Simulation summary

When Ga3Al3InP4Sb3 in Cm is calculated with r2SCAN (remark: without LO-TO splitting), the highest phonon wavenumber at q = 0 (without LO–TO splitting) is 425 cm⁻¹.

When SrTi2N3 in Immm is calculated with PBEsol (remark: without LO-TO splitting), the highest phonon wavenumber at q = 0 (without LO–TO splitting) is 625 cm⁻¹.

We ran vdW-DF3-opt1 on SnRhMnTi in F-43m (remark: without LO-TO splitting) and found that its highest phonon wavenumber at q = 0 (without LO–TO splitting) is 241 cm⁻¹.

When Mg2C in Fm-3m (+1.5% biaxial strain in the (001) plane) is calculated with PBEsol (remark: without LO-TO splitting), the highest phonon wavenumber at q = 0 (without LO–TO splitting) is 382 cm⁻¹.

We ran PET-OMat-S+D3(BJ) (machine-learned potential) on CsCdP in P4/nmm (remark: without LO-TO splitting) and found that its highest phonon wavenumber at q = 0 (without LO–TO splitting) is 241 cm⁻¹.

When RbAgH2Br4 in I222 is calculated with PBEsol (remark: without LO-TO splitting), the highest phonon wavenumber at q = 0 (without LO–TO splitting) is 962 cm⁻¹.

We ran HSE06 on PtS in P42/m (+1.5% biaxial strain in the (001) plane, other dimensions held) (remark: without LO-TO splitting) and found that its highest phonon wavenumber at q = 0 (without LO–TO splitting) is 435 cm⁻¹.

When Ca2SeH2 in I4/mmm (on the lattice of Sr2SeH2) is calculated with r2SCAN (remark: without LO-TO splitting), the highest phonon wavenumber at q = 0 (without LO–TO splitting) is 899 cm⁻¹.